At the scalar-relativistic CCSD(T) level, an isolated pair of neutral F and Re atoms (lowest electronic state found, head-on collision, by centre-of-mass energy) (remark: not checked against measurements) shows a classical turning point at 300 eV of 0.695 Å, a classical turning point at 1000 eV of 0.4973 Å and a classical turning point at 3000 eV of 0.3396 Å.

At the ωB97X-D3(BJ) level, gaseous B(O)H (name: hydridooxoboron) shows a Hirshfeld charge of the boron atom of 0.33 e, a Hirshfeld charge of the oxygen atom of -0.35 e and a Hirshfeld charge of the hydrogen atom of 0.02 e.

According to r2SCAN, the fluorine interstitial complexed with the hydrogen interstitial in Ge (germanium) (at the measured lattice, charge 0) has a Bader atomic charge at a single Ge site (distance to defect centre: 0.0 Å) of 0.49 e, a Ge Bader charge averaged over 3 atoms located 2.4 Å from the center of the defect of 0.01 e, a Bader atomic charge at a single Ge site (distance to defect centre: 3.4 Å) of 0.23 e, a Ge Bader charge averaged over 3 atoms located 3.6 Å from the center of the defect of 0.12 e, a Ge Bader charge averaged over 3 atoms located 4.2 Å from the center of the defect of 0.05 e and a Ge Bader charge averaged over 3 atoms located 4.6 Å from the center of the defect of 0.00 e.

According to rev-vdW-DF2, SiH3N(C(CH3)(NCH3))(CH3) adsorbed on Si-terminated MnP-type RhSi(011) (axes b < a < c) (remark: this method missed its lab check on binding energies; some starts fell apart, so it may be short-lived) has a harmonic ΔG_ads at 200 °C, 10 Pa of -0.18 eV, a harmonic ΔG_ads at 300 °C, 10 Pa of 0.12 eV and a harmonic ΔG_ads at 400 °C, 10 Pa of 0.42 eV.

According to r2SCAN, bismuth incorporated on the hafnium sublattice in monoclinic hafnium oxide (net spin 1 μB at charge 0 and 0 μB at charge -1) (remark: one charge is never the lowest (negative U); such barriers missed their lab check, and real ones can be far lower) has a classical electron capture barrier at charge 0 from the configuration coordinate diagram of 1.57 eV and an Eb (Marcus), electron capture, q = 0 of 1.87 eV.

At the r2SCAN level, w-AlN:La with La at 33.3% of cation sites ((0001) film at -1% biaxial strain, one quasi-random Al32La16N48 cell) (remark: not checked against measurements) shows an ε⊥^S (static, E ⊥ c) of 15.80 and an ε33^S (static) of 17.78.

According to transition-state theory on rev-vdW-DF2//r²SCAN+rVV10, the reaction Si-H* + SnCl4 → Si-Cl* + SnHCl3 on Si(100)-(2×1), with one H on each dimer atom (1.18 nm² cell, gas at 10 Pa) (remark: this method missed its lab check on sticking probabilities) has a log10 of the net rate per site in s⁻¹ at 150 °C, ignoring competing reactions of -6.8, a log10 of the net rate per site in s⁻¹ at 250 °C, ignoring competing reactions of -5.4, a log10 of the net rate per site in s⁻¹ at 350 °C, ignoring competing reactions of -4.5 and a log10 of the net rate per site in s⁻¹ at 450 °C, ignoring competing reactions of -3.8.

According to harmonic transition-state theory on r²SCAN+rVV10//rev-vdW-DF2, the reaction RuCp2* + O* → Ru(cyclo[CCHCHCHCH])(Cp)* + OH* on Ru(10-15) (remark: the same calculation in rev-vdW-DF2 missed its lab check on barriers) has a log10 kb (s⁻¹ per site, unit coverages) at 300 °C of -2.0.